Simulation summary

We ran r²SCAN on Nb3Co4Ag (P3m1, #156) and found that its total magnetic moment per atom is 0.79 μ_B/atom.